First-principles data

In$_2$AgIr in Pmmm
functional: GGA-PBEsol
remark: without LO-TO splitting
highest zone-center phonon: 179 cm⁻¹

AgAuBaGe$_2$ in I$\bar{4}$m2
functional: GGA-PBEsol
resistivity times mean free path, ρλ (in the basal plane): 17.51 10⁻¹⁶ Ω m²
resistivity times mean free path, ρλ (along c): 11.80 10⁻¹⁶ Ω m²
Poisson's ratio (Hill average): 0.292
longitudinal speed of sound in a polycrystal: 3.675 km/s
transverse speed of sound in a polycrystal: 1.992 km/s
elastic Debye temperature: 235.9 K

CoRh$_7$ in Fm$\bar{3}$m
functional: GGA-PBEsol
remark: not the ground state
volume: 13 Å³ per atom

ZrNa$_2$As$_2$ in P$\bar{3}$m1
functional: PET-OMat-S (machine-learned potential)
elastic constant C44: 30.09 GPa
Poisson's ratio (Hill average): 0.214
longitudinal speed of sound in a polycrystal: 3.854 km/s
transverse speed of sound in a polycrystal: 2.324 km/s
elastic Debye temperature: 266.6 K